Computed values

crystal, symmetry, case, method, effective mass of electrons [m_e]
ScInAlN3, Imm2, -, r²SCAN, 0.56
HfAl2SrO6, "R32, no. 155", -, mBJ, 0.81
AlSe, -, sheet, PBEsol+D3(BJ), 0.33
PbS, -, sheet, GGA-PBE, 0.16